- orthorhombic CdHgTe₂ (Ima2, #46): MACE-MPA-0 (machine-learned potential) atomic volume 36.9 Å³/atom
- GaSe, 2D sheet, strained +1.6% along both in-plane axes: PBE lowest zone-centre optic mode frequency (negative when imaginary) 58.15 1/cm
- monoclinic GaAlCs₂S₄ (C2, #5), (001) plane strained biaxially by +2.4%: GW (G0W0@PBEsol) calculated E_gap 4.89 eV
- tetragonal Zn₅MgAs₄ (P-42m, #111): revTPSS (remark: doubtful) DOS within ~0.2 eV of E_F 0.145 states/eV per atom
- alpha-HScO₂ (Pnma, #62): HSE06 calculated smallest valence-to-conduction band gap at the same k-point 6.521 eV
- Au5Bi (R32), +1.6% uniaxial strain along [1-100], other dimensions held: PBE average distance from each atom to its closest neighbor 2.909 Å, shortest Au nearest-neighbour distance 2.886 Å, maximum first-shell Au–neighbour separation r_max 3.377 Å
- rhombohedral Sb₃InS₃Se₃ (R3m, #160): PET-OMAD-S+D3(BJ) (machine-learned potential) lowest zone-centre optic mode frequency (negative when imaginary) 29.09 1/cm
- cubic GaCsO₂ (Fd-3m, #227), pressurized to 10 GPa: PBEsol atomic volume 16.9 Å³/atom